Crystal; Symmetry; System; Theory; Remark; Result
amorphous Ru₄₆W₂₈N₂₆ with one Ru atom replaced by Li; -; average over sites; DFT (r2SCAN); a learned potential made the glass; "Bader partial charge of lithium 0.84 e; V_Bader(Li) 2.8 Å³; magnetic moment on Li 0 μ_B; d_min(Li–X), X = any neighbouring atom 1.94 Å"
tantalum mononitride (TaN); #189; migration of the lithium interstitial; DFT (r2SCAN); -; "Bader atomic charge of lithium in the transition-state configuration 0.76 e; m_Li at the TS 0 μ_B; transition-state relaxation volume 8.0 Å³; shortest Li-N interatomic distance at the saddle point 1.76 Å; shortest Li-Ta interatomic distance at the saddle point 2.04 Å"